## P on W's site in amorphous W2N, mean over sites
DFT (r2SCAN) results
remark: not checked against measurements; a learned potential made the glass; some hops differ from the host atom's; some hops end in hardly any well; only 2 sites gave a value; sites were chosen for an easy hop of the host's atom
vacancy-assisted diffusion activation energy measured from the W self-diffusion value (difference of migration barriers, less the binding to the vacancy): -1.35 eV

## B-for-W substitution in amorphous WN, average over sites
RPBE on r2SCAN geometries results
remark: not checked against measurements; a learned potential made the glass; some hops differ from the host atom's; only 2 sites gave a value; sites were chosen for an easy hop of the host's atom
vacancy-assisted diffusion activation energy measured from the W self-diffusion value (difference of migration barriers, less the binding to the vacancy): -0.19 eV

## Zr-for-W substitution in amorphous W2N, average over sites
DFT (r2SCAN) results
remark: not checked against measurements; a learned potential made the glass; some hops end in hardly any well; some hops differ from the host atom's; sites were chosen for an easy hop of the host's atom
vacancy-assisted diffusion activation energy measured from the W self-diffusion value (difference of migration barriers, less the binding to the vacancy): -1.70 eV

## Ag on W's site in amorphous WN, mean over sites
DFT (r2SCAN) results
remark: not checked against measurements; a learned potential made the glass; some hops differ from the host atom's; only 2 sites gave a value; sites were chosen for an easy hop of the host's atom
vacancy-assisted diffusion activation energy measured from the W self-diffusion value (difference of migration barriers, less the binding to the vacancy): -1.08 eV